- fluorine-terminated m-ZrO2(-111) with a F surface density of 18.0 nm⁻², ligand transfer F* + Si(CH3)3(NMe2) → NMe2* + SiF(CH3)3, which hands NMe2 to a top Zr atom (originally bonded to 5 F and 3 O), 1.33 nm² surface cell: rev-vdW-DF2//r2SCAN+rVV10 (remark: not checked against measurements; the starting site has a lower form; the surface is metastable, as it has a lower form) adsorption energy of the reactant in the initial state, negative when bound -0.51 eV, ΔE (separated reactants → separated products) -0.02 eV, reaction energy to the adsorbed products, referenced to the separated reactants, excluding desorption -0.33 eV, desorption energy of the gaseous reaction product 0.31 eV, reaction energy ΔE = E(separated products) − E(separated reactants), lowest-energy surface structure found -0.15 eV
- Cd–Se oxidation by H2O2(aq) in CdSe modeled as the Cd(OH)(H2O)2-SeH cluster, multistep oxidation in 1 M etchant with 3 extra explicit solvent waters: ωB97M-V/SMD//B3LYP-D4 (remark: this method missed its lab check; probably too high, as this functional overestimates saddles with a long O-O bond; includes the metal's uptake of water; the metal may hold too few waters) relative Gibbs energy of TS2 at 25 °C (forming Se–O, breaking Cd–Se and O–O, transferring H, separated reactants = 0) 109.1 kJ mol⁻¹
- zinc-blende indium(III) phosphide (F-43m, No. 216), Ge_{P}, charge 0, spin 1/2, about C1 symmetry, nucleus: Ge with 4 In at 2.57 to 2.70 Å, part of the defect and with the most spin: r2SCAN on HSE06 geometries (remark: sensitive to the k-mesh) Voronoi spin population of the atom 0.270 electrons
- hexagonal boron nitride, Al_{B}–N_{B} complex, at the measured lattice, charge -1, spin 1/2, about C1 symmetry, nucleus: N with 3 B at 1.43 to 1.48 Å, 1.48 Å from the atom with the most spin, the higher in isotropic coupling's size of 2 such: DD-PBE0 on HSE06 geometries (remark: this charge is never the stable one; a lower, rearranged state exists) isotropic part of the nitrogen-14 hyperfine tensor 10.2 MHz, ¹⁴N anisotropic hyperfine constant b (A∥ = a + 2b) 2.24 MHz, quadrupolar coupling constant CQ for nitrogen-14 -0.54 MHz, Voronoi spin population of the atom 0.046 electrons
- clean Cu(111), band of the skeletal bend at CH bonded to two C and Cu (2 modes per cell) at the reacting site after the step RuCp2 → Ru(C5H5)* + C5H5*, cell area 0.9 nm²: r2SCAN+rVV10 (remark: not checked against measurements; the product may have lower forms) IR intensity per cell with the field normal to the surface 0.0 km/mol
- CF2 on the clean SrO-terminated tetragonal SrTiO3(001) surface, associative (non-dissociative) adsorption at 0.83 nm⁻²: rev-vdW-DF2//r2SCAN+rVV10 (remark: not checked against measurements; partly dissociated, with a bond stretched by over 18%; the real surface's reconstruction is left out; at best metastable, as a reacted form is lower in r2SCAN+rVV10) ΔE_ads (negative means binding) -2.87 eV
- clean Ta(110), C atom (in C5MoO5; bonded to O and Mo, and to 3 Ta of the surface; one of 3 alike) of the adsorbed product of the step Mo(CO)6 → Mo(CO)5* + CO*, surface concentration Γ = 0.81 nm⁻²: r2SCAN ΔSCF on r2SCAN+rVV10 geometries (remark: its lab check passed, but had no case like this; the product may have lower forms) binding energy of the C 1s photoemission line (zero at the Fermi level, calibrated using one measured line) 284.33 eV
- SiH2I_ad → SiH2_ad + I_ad on the (010) facet of ScSi terminated by both Sc and Si (axis lengths c < a < b): rev-vdW-DF2 silicon-iodine distance in the activated complex (bond being broken) 3.37 Å, magnitude of the imaginary frequency at the transition state in the rigid-slab approximation 246 cm⁻¹, transition-state net Bader charge of the adsorbate -1.20 e, zero-point vibrational energy correction to the forward reaction barrier -0.01 eV
- amorphous mixed oxide of indium, gallium and zinc in the atomic proportions 4:1:1, O atom (bonded to 2 In, 1 Ga and 1 Zn; 3.70 Å from the defect) at an O vacancy holding one H (charge +1; as H on metal; the missing O was bonded to 2 In, 1 Ga and 1 Zn; nearest metals Ga at 1.6 Å, Zn at 2.1 Å, In at 2.4 Å, In at 2.5 Å and Ga at 3.2 Å): LAK on r2SCAN geometries (remark: such values missed their lab check; a learned potential made the glass) ¹⁷O quadrupole coupling constant (C_Q) -1.55 MHz
- OH/H-terminated Si(100)-(2×1) (one of each per dimer, all OH on the same side of the dimer row), reaction O-H* + O-InMe2* → (O)2InMe* + CH4 (later ligand exchange; following O-H* + InMe3 → O-InMe2* + CH4; the grafted In is bonded to one O and one OH of the surface), 1.18 nm² supercell: transition-state theory on RPBE//r2SCAN+rVV10 (remark: r2SCAN+rVV10 missed its lab check on barriers) common logarithm of the barrier-crossing rate coefficient in s⁻¹ at 100 °C -1.4, common logarithm of the barrier-crossing rate coefficient in s⁻¹ at 200 °C 1.5, common logarithm of the barrier-crossing rate coefficient in s⁻¹ at 300 °C 3.5, common logarithm of the barrier-crossing rate coefficient in s⁻¹ at 400 °C 4.8
- SiHCl3(ad) → SiHCl2(ad) + Cl(ad) on RuSi(110) (CsCl prototype, Ru/Si-terminated) with PF3 precoverage 3.1 nm⁻², surface cell area 0.97 nm²: harmonic transition-state theory on r2SCAN+rVV10//rev-vdW-DF2 (remark: the same calculation in rev-vdW-DF2 missed its lab check on clean surfaces' barriers; the path may rise further; only an estimate, as no saddle converged) log10 kf(200 °C) in s⁻¹ 7.7, log10 kf(300 °C) in s⁻¹ 8.4, log10 kf(400 °C) in s⁻¹ 8.8, lg(k_rev/s⁻¹) at 300 °C, site-normalised, unit coverages 2.4, log10(sr) at 300 °C, with sr the reactive sticking coefficient without blocking by the layer -3.5
- rutile (titania), Fe_{Ti}, net magnetization 5 μB (q = -1), 4 μB (q = -2): r2SCAN (remark: depends on the cell's size) offset ΔQ of the potential energy curve minima for charge states -1 and -2 1.22 amu^½ Å, largest atomic displacement between the -1 and -2 charge states 0.07 Å